Crystal, System, Method, Remark, Binding energy per atom relative to free atoms (positive = bound) [eV]
Pt_5/ML-MoS2 (ML = monolayer), "lowest-energy isomer identified, without surface reaction", PBEsol, the same calculation in r2SCAN+rVV10 missed its lab check; the program warned about an electronic state, 4.39
"3-atom Pt cluster adsorbed on H-passivated Si(100)-2×1, one H bonded to every dimer atom", "best structure found, including reacted configurations", rev-vdW-DF2, "the same calculation in r2SCAN+rVV10 missed its lab check; may include a change of the surface itself; it reacts with the surface, and a lower structure may well be missing; the program warned about an electronic state", 5.54